Calculated properties

rhombohedral barium titanium oxide (R3m), substitutional gallium on the titanium site | HSE06 (remark: the host's gap is unsure; not checked against measurements) | trap level E_t − E_v (-/+) 0.81 eV | trap depth E_c − E_t (-/+) 3.34 eV
gaseous CoCp(CO)(NCMe), name: (acetonitrile)(carbonyl)(cyclopentadienyl)cobalt | PBE0-D3(BJ)//ωB97X-D3(BJ) (remark: not checked against measurements; the double hybrid and the other functionals disagree; a ground state's spin is unsure; the ion may have a lower form) | EA (adiabatic, anion made up of loosely associated fragments) 0.88 eV
bare W(110), F atom (bonded to C; one of 5 alike) of intact adsorbed hexafluoroacetylacetone (enol), coverage 0.88 per nm² | PBEsol ΔSCF on r²SCAN+rVV10 geometries (remark: not checked against measurements) | core-level F 1s binding-energy shift (relative to F bonded to C in gaseous Hhfac, a weighted mean over 6 such atoms, after adding the adsorbate-free surface's work function) -2.14 eV
Ti₂AlC (P6₃/mmc), vacancy-mediated lithium diffusion, Al-site substitutional–vacancy pair, vacancy also on the Al site | r²SCAN (remark: not checked against measurements; a structure wasn't relaxed in its final electronic state) | solute–vacancy binding energy (positive = attractive) -0.01 eV
S on Si's site with added H near the interface of HfO2/SiO2 on Si0.75Ge0.25(001) strained to Si, 2.5 Å into the Si0.75Ge0.25 from interface 1, the upper (001) face of Si0.75Ge0.25 against SiO2 | HISS (remark: one site in one model; includes a wider rearrangement of the stack; not checked against measurements) | passivation reaction energy relative to H₂ molecules, with the Fermi level at Si₀.₇₅Ge₀.₂₅ midgap (negative if exothermic) -0.62 eV
Ga_i near the a-HfO₂/a-In₃GaZn₂O₈ interface, 0.0 Å into the amorphous In3GaZn2O8 from interface 2, bonded to 4 O at charge +3, bonded to 1 Ga + 3 O at charge +1 | HSE06 (remark: one site in one model; one charge is only metastable; includes a wider rearrangement of the stack; not converged with the cell's size; this method missed its lab check) | thermodynamic charge-state transition energy (+3/+2) measured from the valence band top of amorphous In₃GaZn₂O₈ 4.08 eV | CTL (+3/+2) depth below the a-In₃GaZn₂O₈ CBM -1.82 eV | thermodynamic charge-state transition energy (+3/+2) measured from the valence band top of amorphous HfO₂ 4.04 eV | CTL (+3/+2) depth below the a-HfO₂ CBM 1.51 eV
the aqueous cleavage of the Si-Si bond of SiF3-SiH2CH3 (a cluster model of carbon-doped silicon) by water, 3 further explicit waters, in pure water, associative path | r²SCAN-D4/SMD//B3LYP-D4 (remark: this method missed its lab check; the change with temperature is unreliable; a lower path may exist) | decadic logarithm of the Eyring–Polanyi rate per bond in s⁻¹ at 80 °C in neat water -4.9 | decadic logarithm of the Eyring–Polanyi rate per bond in s⁻¹ at 160 °C in neat water -3.2
bixbyite-In₂O₃(001)/a-Al₂O₃ heterostructure, O atom (bonded to 2 Al at 1.85 to 2.01 Å and 2 In at 2.24 to 2.37 Å; 1.9 Å from the defect's centre; 0.4 Å into the amorphous Al2O3 from the interface) at an O vacancy (charge +2; 0.1 Å into the amorphous Al2O3 from the interface) in a stack | PBEsol ΔSCF on HSE06 geometries (remark: atoms' shifts narrowly missed their lab check; one small model of the interface; includes a wider rearrangement of the stack) | defect-induced shift in the O 1s binding energy of the same atom 1.78 eV | O 1s initial-state shift referenced to the same atom without the defect 1.90 eV | final-state contribution to the O 1s core-level shift relative to the same atom without the defect -0.12 eV
tungsten monocarbide (P6̄m2), vacancy-mediated palladium diffusion, W-site substitutional–vacancy pair, vacancy also on the W site | r²SCAN (remark: not checked against measurements; activation energies built on it missed their lab check) | migration energy in the (001) plane 3.89 eV | upper bound on the migration barrier for three-dimensional diffusion 4.57 eV | E_saddle,max (solute hops) − E_min (solute–vacancy pair) 3.22 eV
the reaction SiH2I2* → SiH2I* + I* on Si-terminated NbSi2(10-12) precovered with 7.8 CH3O per nm², 1.53 nm² cell | rev-vdW-DF2 (remark: not checked against measurements; the surface itself rearranges; it may split as it lands; the layer rearranges into a higher form than its reference, and a lower one may exist; an adsorbed state may be short-lived) | ΔE_rxn (species adsorbed separately) 0.76 eV
anatase TiO₂ (I41/amd) containing 1.8×10²¹ cm⁻³ substitutional Sb on Ti sites (6.25% site fraction), periodic dopants in charge state q = 0, undoped lattice parameters from r2SCAN, w/o SOC | LAK on r²SCAN geometries (remark: not checked against measurements) | energy shift of the top of the valence band on doping, with the cores of the host atoms lined up -0.132 eV | valence-band-edge spectral weight after doping 98 % | projection of the VBM state onto Sb 0.3 % | shift of the conduction band minimum on doping, referenced to the host atomic cores 0.097 eV | band-unfolding weight of the CBM state 90 % | projection of the CBM state onto Sb 0.1 %
PtAl (P213), rearranged defect that replaces one Al with N | r²SCAN | defect relaxation volume (216-site supercell) 3.1 Å^3 | shortest defect–Al distance 1.88 angstrom | Bader charge of the N defect atom -2.34 e
PbZrO3 (Pbam), Se on O's site, on the 4f site with 2 Zr neighbours at a mean 2.05 Å, with the pure elements as reservoirs | HSE06 (remark: a lower state may be missing; not checked against measurements) | midgap formation energy 3.92 eV | thermodynamically stable charge state at E_F = E_VBM + E_g/2 0.00 e | defect formation energy at the valence band maximum (q = 0) 3.92 eV | defect formation energy at the valence band maximum (q = -4) 18.47 eV
Si-terminated bare CoSi₂(111) surface (outermost trilayer Si-Co-Si), surface Si atom (bonded to 3 Co and 3 Si, and to C of the adsorbate; 0.1 Å below the adsorbate-free surface's top heavy atom) beside intact adsorbed NiCp2, at a coverage of 0.91/nm² | PBEsol ΔSCF on r²SCAN+rVV10 geometries (remark: its lab check passed, but had no case like this; partly dissociated, with a bond stretched by over 18%) | E_B(Si 2p3/2) (E_F = 0, calibrated to one experimental line) 99.46 eV | ΔE_B(Si 2p3/2) relative to the substrate line -0.12 eV
4H-carborundum, substitutional magnesium on the silicon site paired with substitutional nitrogen on the carbon site, 4H polytype, charge +1, spin 1, on the hexagonal site of C and the quasi-cubic site of Si, about Cs symmetry, nucleus: Si with 4 C at 1.85 to 1.88 Å, 1.85 Å from the atom with the most spin, mean of 2 alike, the lower in isotropic coupling's size of 2 such | HSE06 | Voronoi spin population of the atom 0.004 electrons | spin-up minus spin-down s occupation in the atom's PAW sphere -0.003 electrons | local p-channel spin population (PAW-sphere projection) -0.004 electrons | atomic d spin population ρ_d (PAW sphere) 0.009 electrons
reaction Hf(HN(CH3)2)Cp(NH)* → HfCp(NH)* + HN(CH3)2* on Hf/N-terminated HfN(100) | optB88-vdW//rev-vdW-DF2 (remark: this method puts whole depositions too far uphill) | ΔE_rxn (species adsorbed separately) -0.71 eV
low-density a-InGaZnO₄ model with ρ = 5.24 g·cm⁻³, O atom (bonded to 1 In and 2 Ga; 2.70 Å from the defect) at an O vacancy (charge +2; the missing O was bonded to 1 In, 1 Ga and 1 Zn; nearest metals Zn at 1.8 Å, In at 2.3 Å, Ga at 2.5 Å, Ga at 3.5 Å and In at 4.0 Å) | LAK on r²SCAN geometries (remark: such values missed their lab check; a learned potential made the glass; includes a lasting rearrangement of the glass) | ¹⁷O QCC (C_Q) 4.24 MHz
Pt2Si (I4/mmm), free-standing 1.09 nm diameter [100] nanowire, 24 atoms per repeat, as Pt16Si8 | RPBE on rescaled r²SCAN geometries | DOS at E_F 0.596 states/(eV atom)
monoclinic P21/c HfO₂ (001) film sandwiched between short-circuited Ir(110) electrodes, 8 cation planes, same lattice as the polar phase, twofold axis a lying along the polar phase's long axis, fcc Ir electrodes strained onto the film, abrupt monodomain | PBEsol on r²SCAN+rVV10 geometries (remark: not checked against measurements) | total energy of the capacitor minus that of its polar-film counterpart -44 meV per formula unit | energy relative to the polar capacitor attributable to the two interfaces plus the field 0.09 J/m2
ordered Hf₀.₅Zr₀.₅O₂ (Pc), substitutional chromium on the hafnium site, polar orthorhombic phase, Hf and Zr in alternate (001) planes, charge -2, spin 2, about C1 symmetry, nucleus: O with 2 Zr at 2.06 to 2.18 Å and 1 Hf at 2.11 Å, 2.5 Å from the atom with the most spin | r²SCAN on HSE06 geometries (remark: in a test radical the isotropic part was over 25% off the all-electron value) | a_iso(¹⁷O) -8.71 MHz | anisotropic ¹⁷O hyperfine coupling constant b (A∥ = a + 2b) -1.11 MHz
gallium(III) nitride, substitutional indium on the gallium site paired with substitutional zinc on the gallium site, total spin moment of 1 μB in the 0 charge state and 0 μB in the -1 charge state | HISS (remark: this method missed its lab check) | acceptor ionization energy (-/0) 0.69 eV | trap depth E_c − E_t (-/0) 3.37 eV
zirconium disilicide (Cmcm), free-standing (001) nanofilm (thickness 1.83 nm), number of atomic layers N = 10 | RPBE on rescaled r²SCAN geometries (remark: not checked against measurements) | energy per atom relative to the bulk crystal at 0 K 0.151 eV per atom | effective surface energy γ_eff at 0 K (excess energy per nominal area) 1.30 J/m2
interstitial H near the interfaces of HfO₂ on an interfacial SiO₂ layer on Si(001), 2.8 Å into the amorphous SiO2 from interface 3, the second interface of SiO2 with HfO2, bonded to 1 O at charge +1, bonded to 1 Hf at charge -1, Fermi level at the VBM of Si, against H2 molecules | HSE06 (remark: one site in one model; not checked against measurements) | defect formation energy in charge state +1 -0.10 eV | defect formation energy in charge state -1 1.33 eV
a single Al adatom at an A step (with a square microfacet), with Mg in every second site of its edge, of Al(111) | RPBE (remark: the same calculation in r2SCAN+rVV10 missed its lab check on metal adatoms; the adatom is metastable, as it's lower once it enters or rearranges the surface; the added element's arrangement is assumed) | adatom adsorption energy at the lower step edge, referenced to the isolated atom (negative if bound) -3.002 eV
alpha-quartz silicon dioxide (P3₂21), substitutional boron on the silicon site paired with potassium at an interstitial site, charge +1, spin 1/2, about C1 symmetry, nucleus: O with 2 Si at 1.60 to 1.62 Å, 2.48 Å from the atom with the most spin | PBEsol on HSE06 geometries | a_iso(¹⁷O) -9.30 MHz | anisotropic ¹⁷O hyperfine coupling constant b (A∥ = a + 2b) -18.3 MHz | ¹⁷O nuclear quadrupole coupling e²Qq/h -4.22 MHz | Voronoi spin population of the atom 0.107 electrons
Ta₄N₃ (I4/mmm), substitutional beryllium on the nitrogen site, vacancy-ordered rock-salt structure, lowest-energy inequivalent site | PBEsol on r²SCAN geometries (remark: not checked against measurements) | heat of solution of beryllium (references: bulk Be, N₂) 3.94 eV
amorphous Ga-Zn-O with Ga:Zn = 5:1, metal with a share of the trapped electrons at interstitial H (charge -1; with two electrons trapped on metals) | LAK on r²SCAN geometries (remark: such values missed their lab check; a learned potential made the glass; some sites may ionize in a larger cell; most sites include a lasting rearrangement of the glass) | zinc-67 quadrupolar coupling magnitude C_Q averaged across 9 sites where the atom is zinc 23.6 MHz | minimum magnitude of the ⁶⁷Zn quadrupolar coupling constant C_Q over 9 sites where that atom is Zn 17.1 MHz | largest absolute ⁶⁷Zn quadrupole coupling constant C_Q among 9 sites occupied by Zn 34.5 MHz | spread (1 s.d.) in the absolute value of the nuclear quadrupole coupling constant C_Q of ⁶⁷Zn among 9 sites where the atom is zinc 6.2 MHz
intermediate of the gas-phase ligand exchange Ru(dmpd)2 + AlCl3 → Ru(dmpd)Cl + Al(dmpd)Cl2, singlet, with both the old and the new bonds; dmpd: 2,4-dimethylpentadienyl | ωB97M-V//ωB97X-D3(BJ) (remark: not checked against measurements) | relative enthalpy at 298 K (vs. separated reactants) -67.9 kJ mol⁻¹
cubic boron nitride, hydrogen at an interstitial site, spin state with total moment 1 μB for defect charge 0 and 0 μB for defect charge -1, metastable form of the defect at charge 0 | HSE06 + one-dimensional multiphonon theory (remark: depends on where the coupling is taken; such values missed their lab check badly, and real capture can be far faster) | direct multiphonon electron capture cross-section at room temperature, charge state 0 6.9e-16 cm² | direct multiphonon electron capture cross-section at 150 K, charge state 0 9.5e-16 cm² | direct multiphonon electron capture cross-section at 450 K, charge state 0 6.3e-16 cm² | direct multiphonon electron capture coefficient at room temperature for the defect in charge state 0 1.3e-08 cm³/s | apparent activation energy for thermally activated electron capture, from σ_n(T) near 300 K, capture at charge 0 -0.01 eV
amorphous In-Ga-O with In:Ga = 2:1, O atom (bonded to 3 In; 1.80 Å from the defect) at an O vacancy holding two H (charge +2; as one H on metal and a hydroxyl; the missing O was bonded to 2 In and 2 Ga; nearest metals Ga at 1.9 Å, In at 2.2 Å, In at 2.3 Å, Ga at 3.3 Å and Ga at 3.5 Å) | LAK on r²SCAN geometries (remark: such values missed their lab check; a learned potential made the glass) | ¹⁷O QCC (C_Q) 3.81 MHz
*RuH(PF₃)₂ → *Ru(PF₃)₂ + *H on the Al/Ru-terminated RuAl(110) facet | rev-vdW-DF2 (remark: this method puts whole depositions too far uphill; a pose with a barely broken bond is lower) | ΔE_rxn (species adsorbed separately) -0.31 eV
tetragonal (P42/nmc) HfO2 with Y on 6.25% of the cation sites and H on 3.12% of the anion sites, stress-free, one quasi-random Hf30Y2O62H2 cell | r²SCAN+rVV10 (remark: this method missed its lab check; linear only in small fields) | direction-averaged clamped-strain static permittivity 69.7 | lowest principal clamped static permittivity ε^S 18.5 | intermediate principal value of the clamped static dielectric tensor 79.2 | highest principal static relative permittivity at constant strain 111.3